Computed values

Task: estimate the PET-OMat-S (machine-learned potential) result for LaIrP(1 1 0) surface in I4<sub>1</sub>md (4.4 Å film).
Answer: surface energy 1.01 J/m2

Q: What does LDA give for CoNiSnSi(1 1 0) surface in P4mm (4.5 Å film)?
A: The surface energy is 1.10 J/m2.

Q: What does MACE-MPA-0 (machine-learned potential) give for Ti<sub>2</sub>HfCN<sub>2</sub>(10-10) surface in P-3m1 (10.6 Å film)?
A: The surface energy is 2.94 J/m2.

Task: estimate the PET-OMAD-S (machine-learned potential) result for InAl<sub>2</sub>As<sub>3</sub>(11-20) surface in P3m1 (4.1 Å film).
Answer: surface energy 0.58 J/m2

Task: estimate the MACE-MPA-0 (machine-learned potential) result for MnZn(1 1 0) surface in Pm-3m (10.4 Å film).
Answer: surface energy 1.42 J/m2

Q: What does PET-OMAD-S (machine-learned potential) give for ScGaN<sub>2</sub>(11-20) surface in P3m1 (5.0 Å film)?
A: The surface energy is 1.52 J/m2.

Task: estimate the PET-OMat-S (machine-learned potential) result for InBPAs(11-20) surface in P3m1 (3.7 Å film).
Answer: surface energy 0.24 J/m2

Task: estimate the MACE-MPA-0 (machine-learned potential) result for TiGeSi(0 0 1) surface in C2/c (6.5 Å film).
Answer: surface energy 1.48 J/m2

Q: What does PET-MAD-S 1.6 (machine-learned potential) give for Zn<sub>5</sub>Se<sub>2</sub>Te<sub>3</sub>(11-20) surface in R3m (6.4 Å film)?
A: The surface energy is 0.38 J/m2.

Q: What does revPBE give for the (11-20) surface of MgZnO2 in P3m1 (6.6 Å film) (remark: doubtful: it includes the strain energy of another functional's geometry)?
A: The surface energy is 0.99 J/m2.

Q: What does PET-MAD-S 1.6 (machine-learned potential) give for HfW<sub>2</sub>TiO<sub>8</sub>(0 1 0) surface in Cmmm (3.4 Å film)?
A: The surface energy is 1.54 J/m2.

Q: What does GGA-PBEsol give for NiSi(1 0 0) surface in Pmmn (8.8 Å film)?
A: The surface energy is 1.81 J/m2.

Q: What does rSCAN give for CdSnAs<sub>2</sub>(11-20) surface in R-3m (8.0 Å film) (remark: doubtful: it includes the strain energy of another functional's geometry)?
A: The surface energy is 0.50 J/m2.

Q: What does LDA give for AuGaTe<sub>2</sub>(11-20) surface in P3m1 (8.8 Å film)?
A: The surface energy is 0.18 J/m2.

Task: estimate the GGA-PBE result for HfTaC<sub>2</sub>(1 1 0) surface in P4/mmm (6.8 Å film) (remark: doubtful: it includes the strain energy of another functional's geometry).
Answer: surface energy 1.58 J/m2

Task: estimate the GGA-PBE result for the (100) surface of TiTaSi2 in Immm (3.6 Å film).
Answer: surface energy 2.03 J/m2

Task: estimate the GGA-PBE result for GdPt<sub>3</sub>(1 1 1) surface in Pm-3m (7.1 Å film) (remark: doubtful: it includes the strain energy of another functional's geometry).
Answer: surface energy 1.39 J/m2

Q: What does PET-OMat-S (machine-learned potential) give for CuBiOTe(1 0 0) surface in P4/nmm (4.1 Å film)?
A: The surface energy is 0.25 J/m2.

Task: estimate the PET-MAD-S 1.6 (machine-learned potential) result for Li<sub>4</sub>AgCl<sub>5</sub>(1 0 0) surface in I4/mmm (3.7 Å film).
Answer: surface energy 0.28 J/m2

Task: estimate the GGA-PBEsol result for Zn<sub>2</sub>Al<sub>3</sub>(0 0 1) surface in Immm (14.1 Å film).
Answer: surface energy 1.04 J/m2

Task: estimate the PW91 result for orthorhombic Ni<sub>3</sub>Sn<sub>2</sub>(0 0 1) surface (12.3 Å film) (remark: doubtful: it includes the strain energy of another functional's geometry).
Answer: surface energy 1.31 J/m2

Q: What does PET-MAD-S 1.6 (machine-learned potential) give for TiW(0 1 0) surface in Cmmm (6.8 Å film)?
A: The surface energy is 2.72 J/m2.

Q: What does SevenNet-l3i5 (machine-learned potential) give for anti-CdI2-type Ti<sub>2</sub>O(10-10) surface (12.9 Å film)?
A: The surface energy is 1.51 J/m2.

Task: estimate the GGA-PBE result for NbVO<sub>5</sub>(1 0 0) surface in Pmn2<sub>1</sub> (3.7 Å film).
Answer: surface energy 0.42 J/m2